Calculated properties

According to HSE06, magnesium indium selenide (space group I-4) has a computed lowest direct bandgap of 2.345 eV.
According to evGW0@r2SCAN, Mg2 S1 Te1 (space group I-42d) (external pressure of 3 GPa) has a computed band gap of 4.2 eV.
According to PBEsol, Ba1 In2 (space group Imma) ((001) plane strained biaxially by +0.75%) has an electronic density of states near the Fermi level (within about 0.2 eV) of 0.222 states/eV per atom, a ΔE vs. the undeformed cell of 0.709 meV atom⁻¹ and a mean in-plane normal stress in the tension-positive convention of 0.463 GPa.
At the LDA level, CsCl-type RuSi (space group Pm-3m) shows an electronic density of states near the Fermi level (within about 0.2 eV) of 0.131 states/eV per atom.
At the PBEsol level, Ga3 La1 Zn2 (space group P6/mmm) (remark: without LO-TO splitting) shows an ω_max(Γ) of 228 cm-1.
At the PBEsol level, La2Ru3Pt (space group R-3m) (remark: without LO-TO splitting) shows an ω_max(Γ) of 235 cm-1.
According to PBEsol, Ge1 Mg1 O8 Sb2 (space group C2/m) has a computed lowest direct bandgap of 0.769 eV.
According to HSE06, MgCaZn3O5 (space group Imm2) has a formation energy of -2.0 eV/atom.
According to PBEsol, Al1 La1 Sn1 (space group I4/mmm) (remark: without LO-TO splitting) has an ω_max(Γ) of 252 cm-1.
According to PBEsol, B2 Ta2 W1 (space group P4/mbm) has an electrical resistivity at 300 K of 19 uOhm cm.
At the PBEsol level, Al4 Pb1 (space group I4/m) shows an electronic density of states near the Fermi level (within about 0.2 eV) of 0.452 states/eV per atom.
At the PBEsol+D3(BJ) level, O12 Pb1 Se4 Sn1 (space group P-1) shows a V/N of 15 Å^3/atom.